Calculated properties

We ran HSE06 hybrid DFT on Ni₃Au₃Pd₂ in C222 (remark: doubtful: the reference from which the result counts may be unsound) and found that its ΔH_mix relative to Ni₃Pd (I4/mmm) and Au₃Pd (I4/mmm) is -48.76 meV/atom.